According to SevenNet-l3i5 (machine-learned potential), monoclinic Be<sub>2</sub>HF<sub>3</sub> (space group No. 5) has a polycrystalline transverse sound velocity of 3.221 km s⁻¹ and a Θ<sub>D</sub> (elastic) of 456.8 K.